According to optB88-vdW, h-BN (P63/mmc) (+2% biaxial strain in the (0001) plane, other dimensions held) (remark: doubtful) has a hole mass (harmonic mean over directions) of 0.967 m_e.

At the SCAN level, BaHf2O6Pb (Pmm2) (+2.4% uniaxial deformation along [001]) shows an energy relative to the unstrained cell of 4.438 meV/atom and a uniaxial stress, positive in tension of 3.866 GPa.